At the vdW-DF level, monoclinic lutetium sesquitelluride [P2_1/m] shows an E_f of -1.36 eV per atom.
According to SG4, orthorhombic Bi2Sc4AsTe [Cmmm] has an E_f of -1.00 eV per atom.
At the WC level, tetragonal GaAuNi2 [P4/mmm] shows an E_f of -0.24 eV per atom.
According to optB86b-vdW, monoclinic TlWOI3Br [Cm] (remark: doubtful: it includes the strain energy of another functional's geometry) has an E_f of -1.02 eV per atom.
According to DFT (PBEsol), trigonal SnRbSb [P3m1] has an E_f of -0.33 eV per atom.
At the DFT (r2SCAN) level, tetragonal Bi2LaO4I [P4/mmm] shows an E_f of -2.08 eV per atom.
According to PET-OMat-S (machine-learned potential), hexagonal ordered KBeP0.5As0.5 [P-6m2] has an E_f of -0.41 eV per atom.
At the r²SCAN+rVV10 level, monoclinic In2ZnCl4 [C2/m] shows an E_f of -1.17 eV per atom.